First-principles data

With rigid-ion Morse (force field), we obtain for 2H-copper aluminum oxide (-1.2% equibiaxial strain in (0001)) a strain energy of 3.550 meV atom⁻¹ and a mean in-plane stress σ∥ (positive = tensile) of -4.943 GPa.
Calculations on the calcium magnesium arsenide CaMg₂As₂ (#164) (+1.6% equibiaxial strain in (0001)) with GGA-PBE yield a strain energy of 4.315 meV atom⁻¹ and a mean in-plane stress σ∥ (positive = tensile) of 1.792 GPa.